Computed values

cubic MnCo<sub>3</sub>(111) surface (Pm-3m, #221), 5.9 Å thick film | PBE (remark: doubtful: it includes the strain energy of another functional's geometry) | surface energy per unit area 2.46 J/m2
orthorhombic CoRhAs(010) surface (Pnma, #62), 3.8 Å thick film | SevenNet-0 (machine-learned potential) | surface energy per unit area 1.52 J/m2
orthorhombic ZnCdMg<sub>2</sub>O<sub>4</sub>(010) surface (Amm2, #38), 16.0 Å thick film | r2SCAN | surface energy per unit area 1.03 J/m2
NiSi2 (Fm-3m), (111) surface, 18.7 Å film | PBEsol | surface energy per unit area 1.24 J/m2